Simulation summary

Q: What does r2SCAN meta-GGA give for Rh₂PtSn [R-3m]?
A: The volume is 16 Å³/atom.

Task: estimate the r2SCAN meta-GGA result for Y₂OsO₆ [P4₂/mnm].
Answer: volume 13 Å³/atom

Q: What does r²SCAN+rVV10 give for ZrAs₂O₅ [P-1]?
A: The volume is 14 Å³/atom.

Task: estimate the HSE06 hybrid DFT result for ordered KTa₀.₅Nb₀.₅O₃ [P4mm].
Answer: volume 13 Å³/atom

Task: estimate the r2SCAN meta-GGA result for KGd(CO₃)₂ [R-3].
Answer: volume 14 Å³/atom

Q: What does HSEsol give for Ba₂Cu₂ZnO₂Te₂ [Cmce]?
A: The volume is 20 Å³/atom.

Task: estimate the r2SCAN meta-GGA result for Ac₃BC₂N [Cmcm].
Answer: volume 22 Å³/atom

Task: estimate the r2SCAN meta-GGA result for LiAl₁₆Te₈S₁₆ [Cm].
Answer: volume 25 Å³/atom

Task: estimate the r²SCAN+rVV10 result for ordered Mg₀.₂Zn₀.₈Se [I-4m2].
Answer: volume 23 Å³/atom

Task: estimate the r2SCAN meta-GGA result for WIr2 [Cmcm].
Answer: volume 15 Å³/atom

Task: estimate the r²SCAN+U result for AgCrO4 [Cmcm].
Answer: volume 14 Å³/atom

Q: What does r2SCAN meta-GGA give for Mo₃N₂ [P6₃/mcm]?
A: The volume is 11 Å³/atom.

Q: What does r²SCAN+rVV10 give for BaMg₂N₂ [P-3m1]?
A: The volume is 16 Å³/atom.

Q: What does r²SCAN+rVV10 give for HgTa₂S₄ [P2/c]?
A: The volume is 21 Å³/atom.

Task: estimate the HSE06 hybrid DFT result for SmWN₃ [Pna2₁].
Answer: volume 12 Å³/atom

Task: estimate the r2SCAN meta-GGA result for BaLuHO₂ [Imma].
Answer: volume 16 Å³/atom

Q: What does r2SCAN meta-GGA give for YAlF₆ [R-3]?
A: The volume is 15 Å³/atom.

Q: What does r2SCAN meta-GGA give for Ba₈Zr₅W₂O₂₄ [Cmmm]?
A: The volume is 15 Å³/atom.

Q: What does r²SCAN+D4 give for lutetium sesquitelluride (Lu₂Te₃) [C2/m]?
A: The volume is 33 Å³/atom.

Task: estimate the HSE06 hybrid DFT result for zirconium(IV) selenide (ZrSe₂) [P-3m1].
Answer: volume 28 Å³/atom

Task: estimate the r2SCAN meta-GGA result for AgIrS₂ [R3m].
Answer: volume 18 Å³/atom

Q: What does r²SCAN+U give for PbMnTeO6 [P312]?
A: The volume is 14 Å³/atom.

Q: What does r2SCAN meta-GGA give for ZrIr₂Zn [Fm-3m]?
A: The volume is 16 Å³/atom.

Task: estimate the r2SCAN meta-GGA result for Ac4Ti3O12 [R-3].
Answer: volume 13 Å³/atom